First-principles data

Task: estimate the HSE06+BSE result for AlNbO4 (aluminum niobate) (space group I41md) (+2.25% shear strain between [001] and [100]).
Answer: binding energy of the first direct exciton 0.619 eV and n(589 nm) with excitonic effects 2.275

Q: What does PET-OMat-S (machine-learned potential) give for HgCdZnMgSe4 (space group I-4)?
A: The aggregate shear-wave velocity VS is 1.818 km s⁻¹ and the θD from the mean sound velocity is 200.6 K.